Calculated properties

At the rev-vdW-DF2 level, SiI4 adsorbed on the Si-terminated HfSi(210) surface (b < c < a) (remark: an adsorbate has partly split; a pose with a barely broken bond is lower; some starts fell apart, so it may be short-lived) shows a zero-point energy change on adsorption of -0.02 eV, a net Bader charge on the adsorbate of -1.36 e, a work function change on adsorption (one adsorbate per 1.07 nm²) of 0.22 eV and a highest harmonic wavenumber of the adsorbate of 249 cm-1.

According to HSE06 (partly with r²SCAN force constants) + T-matrix and Boltzmann transport, the Cl_i defect in 4H-carborundum (P6_3mc) (polytype 4H, defect charge +1, defect conc. 1E20/cm3, excl. free-carrier scattering, directional avg.) (remark: the same calculation in r2SCAN missed its lab check on dopants that give free carriers; the defect's scattering is probably a little low) has a reduction of the lattice thermal conductivity at 300 K of 53 % and an added thermal resistivity at 300 K of 2.4 m K/kW.

At the PBEsol on HSE06 geometries level, the V_Al-Hf_Al associate in sapphire (aluminum(III) oxide) (charge -3, spin 1/2, about C1 symmetry, nucleus: Al with 6 O at 1.86 to 1.95 Å, part of the defect, 3.58 Å from the atom with the most spin) (remark: the sign means little, as η is near 1) shows a quadrupole coupling eQVzz/h of ²⁷Al of 4.96 MHz.

At the rev-vdW-DF2 level, a 6-atom Sb cluster on bare GaAs(110) (lowest form found, unreacted with the surface) (remark: the same calculation in r2SCAN+rVV10 missed its lab check) shows a binding energy per atom against isolated adatoms (positive if bound) of 0.85 eV, an energy to detach one atom as an isolated adatom of 1.34 eV, a binding energy per atom against free atoms (positive if bound) of 2.95 eV, an energy to split into adsorbed clusters of 4 and 2 atoms of 1.05 eV and an energy to split into adsorbed clusters of 3 and 3 atoms of 2.00 eV.

According to HSE06-D3//r²SCAN+rVV10, CHF3 on Ge(100)-(2×1) where every dimer carries one OH on one atom and one H on the other, the OH always on the same side of the row (molecular adsorption, coverage 0.78 nm⁻²) (remark: not checked against measurements) has an adsorption energy (negative if bound) of -0.30 eV.

According to r²SCAN, W on In's site near the interface of amorphous HfO2 on amorphous In3GaZn2O8 (0.7 Å into the amorphous In3GaZn2O8 from interface 2, at a site bonded to 6 O) (remark: one site in one model; includes a wider rearrangement of the stack; not converged with the cell's size) has an effective correlation energy U (charge +2) of -1.53 eV.

At the PBEsol ΔSCF on r²SCAN+rVV10 geometries level, a C atom (bonded to H and 2 C, and to Ta of the surface; C-C 1.44 to 1.52 Å, C-surface Ta 2.37 Å; one of 4 alike) of intact adsorbed aniline on clean cubic TaN(100) in a distorted geometry (surface concentration Γ = 0.65 nm⁻²) (remark: not checked against measurements; the thin slab distorts; the surface is metastable, as it has a lower form; the slab is probably too thin, so it may be 0.4 eV off) shows a core-level C 1s binding-energy shift (relative to C bonded to H and 2 C in gaseous aniline, a mean over 4 such atoms, after adding the adsorbate-free surface's work function) of -2.12 eV.

At the binary-encounter-Bethe (BEB) theory on G0W0 levels//ωB97X-D3(BJ) level, gaseous ZrBr3 (name: zirconium tribromide) (remark: not checked against measurements) shows a peak total electron-impact ionization cross section of 17.4 Å² and an electron energy at the peak of the ionization cross section of 60 eV.

At the rev-vdW-DF2 level, the reaction NiCp2* → Ni(Cp)* + (Cp)* on Ni/Si-terminated NiSi(111) precovered with 2.6 N(CH3)2 per nm² (supercell area of 1.54 nm²) (remark: this method missed its lab check on clean surfaces' barriers; only an estimate, as no saddle converged; the clean surface's value is doubtful) shows an energy of the transition state less that on the clean surface, both relative to the gas of 0.76 eV.

At the PBEsol level, vanadium at an interstitial site in bixbyite diindium trioxide (Ia-3) (in the lowest-energy configuration along its migration path) (remark: the supercell may bias an open shell's anisotropy; a doubtful electronic state; not checked against measurements) shows a lowest principal value of the elastic dipole (positive if it expands the crystal) (charge +3, Fermi level at the valence band top) of 13.8 eV, a middle principal value of the elastic dipole (positive if it expands the crystal) (charge +3, Fermi level at the valence band top) of 15.3 eV and a highest principal value of the elastic dipole (positive if it expands the crystal) (charge +3, Fermi level at the valence band top) of 22.4 eV.

At the HSE06 level, interstitial O near the interface of amorphous Al2O3 on amorphous In3GaZn2O8 (3.6 Å into the amorphous Al2O3 from interface 1, bonded to 1 Al + 1 In + 1 O at charge +1, bonded to 3 Al at charge -2) (remark: one site in one model) shows a net spin moment (charge state -2) of 0.00 μB, a length of the O atom's shortest bond, to Al (charge state -2) of 1.762 Å and an intrinsic atomic orbital (IAO) charge of the O atom (charge state -2) of -0.88 e.

At the harmonic transition-state theory on r²SCAN+rVV10//rev-vdW-DF2 level, the reaction MoH2Cp2* → MoHCp2* + H* on Mo(321) precovered with 6.6 CO per nm² (1.67 nm² cell) (remark: the same calculation in rev-vdW-DF2 missed its lab check on clean surfaces' barriers; may be too fast, as any rise to the separated fragments isn't counted) shows a log10 of the reaction probability per collision from the gas (300 °C, if the layer doesn't block it) of 0.0.

According to LC-ωPBE-D3(BJ)/SMD//B3LYP-D4 with no outer waters, the aqueous conversion of [Ni(C2H4NO2)3]⁻ (octahedral, triplet, ligand bound by 3 amine N and 3 carboxyl O) to [Ni(C2H4NO2)3(H2O)]⁻ (octahedral, triplet, ligand bound by 3 amine N and 2 carboxyl O) (balanced by liquid water; ligand, in any protonation state: glycinate) (remark: not checked against measurements) has a standard Gibbs energy change at 25 °C of 27.4 kJ/mol.

According to BEEF-vdW on rev-vdW-DF2 geometries, an ordered monolayer of the thiol C4H10S (R-SH → RS* + ½ H2, R = butyl) on pristine NiAl(110) (4.33 molecules/nm², 1 per cell) (remark: this kind of calculation missed its lab check; such changes were mostly too negative) has a change in work function on coating of -1.20 eV.

At the DD-RSH-CAM level, the Fe_i defect in HfO2 (hafnium(IV) oxide) (Pca2_1) (remark: a lower state may be missing; the carriers may be the host's own; a charge may not be stable; a further charge may be stable; this method missed its lab check) shows a highest stable charge of 6 e.

At the r²SCAN with semicore states level, an In atom (bonded to 6 O at 2.09 to 2.30 Å) in amorphous In-Ga-Zn-O (In:Ga:Zn = 2:3:1) (defect-free, melt-quenched sample 6) (remark: such values missed their lab check, which had only other elements; a learned potential made the glass) shows a quadrupole coupling C_Q of ¹¹⁵In of 141 MHz.

At the PBE0-D3(BJ)//ωB97X-D3(BJ) level, the protonolysis reaction In(CH3O)2(CH3)(g) + CH3OH(g) → In(CH3O)3(g) + CH4(g) shows a reaction enthalpy at 298 K of -18.3 kJ/mol.

At the r²SCAN+rVV10 level, the reaction N2H4 → NH2* + NH2* (dissociative adsorption) on Ni(111) clean surface (0.83 nm² supercell) (remark: this method missed its lab check on barriers) shows an activation barrier (from the adsorbed state) of 0.64 eV, a transition-state energy (relative to the separated reactants) of -0.79 eV and a reverse barrier of 2.28 eV.

According to HSE06, the N_B-Mg_B associate in h-boron nitride (at the measured lattice, charge 0, spin 1/2, about C1 symmetry, nucleus: N with 3 B at 1.43 to 1.44 Å, 2.87 Å from the atom with the most spin) has a net p spin on the atom (in its PAW sphere) of 0.023 electrons.

At the HSE06 level, an O vacancy with extra H near the As-terminated In0.5Ga0.5As(001)/Al2O3 interface (a-Al2O3 region, 5.2 Å from interface 1 (top face of As-terminated In0.5Ga0.5As(001) facing Al2O3)) (remark: one site in one model; the passivant doesn't stay bonded at the defect) shows a net spin moment (charge state +3) of 0.00 μB, a length of the H atom's shortest bond, to O (charge state +3) of 0.963 Å and an intrinsic atomic orbital (IAO) charge of the H atom (charge state +3) of 0.40 e.

According to r²SCAN, a Zn atom (bonded to 4 O; 3.65 Å from the defect) at an O vacancy (charge 0; the missing O was bonded to 3 Ga; nearest metals Ga at 2.2 Å, Ga at 2.3 Å, Ga at 2.3 Å, Zn at 2.8 Å and Ga at 3.1 Å) in amorphous In-Ga-Zn-O (In:Ga:Zn = 1:4:1) (remark: not checked against measurements; a learned potential made the glass; includes a lasting rearrangement of the glass; with the core hole its sign may differ) has an initial-state Zn 1s binding-energy shift (relative to its element's mean in the defect-free film) of -0.03 eV and an initial-state Zn 1s binding-energy shift (relative to the same atom without the defect) of 0.07 eV.

At the PBEsol level, anatase TiO2 co-doped with 2 Ga and 1 Mo on Ti sites per 16 formula units (relaxed to zero stress, lowest-energy configuration sampled) (remark: the same calculation in r2SCAN+rVV10 missed its lab check; these methods wrongly put other TiO2 phases below rutile) shows an energy relative to the rutile phase of -24.3 meV per formula unit.

At the r²SCAN level, Mo at the coherent interface of Ir(111) with Ru(0001) (substituting for Ir 3.3 Å from the interface plane, one solute atom per 0.77 nm², matched at 1:1 surface cells, rotated by 0°, Ru strained by 0.5% and 0.5%) (remark: not checked against measurements; an idealized interface, with no sites tried inside the Ru) shows a segregation energy from a substitutional site in bulk Ir (negative if bound) of 0.18 eV.

At the HSE06-D3(BJ)//r²SCAN+rVV10 level, the reaction O-Zr(NMe2)2(OH)* + H2O → O-Zr(NMe2)(OH)2* + HNMe2 (co-reactant's ligand exchange; following O-H* + Zr(NMe2)4 → O-Zr(NMe2)3* + HNMe2 and then O-Zr(NMe2)3* + H2O → O-Zr(NMe2)2(OH)* + HNMe2; the grafted Zr is bonded to one O and one OH of the surface) on (101) surface of α-cristobalite SiO2 with 4.9 Q³ silanols per nm² (cell area 1.63 nm²) shows a calculated gap of the thin slab with its surface states (before the step) of 4.97 eV, a highest occupied level of the slab (before the step, relative to vacuum) of -5.99 eV, a lowest unoccupied level of the slab (before the step, relative to vacuum) of -1.02 eV, a calculated gap of the thin slab with its surface states (at the transition state) of 5.04 eV, a calculated gap of the thin slab with its surface states (after the step, with any gaseous product gone) of 5.08 eV and a highest occupied level of the slab (after the step, with any gaseous product gone, relative to vacuum) of -6.24 eV.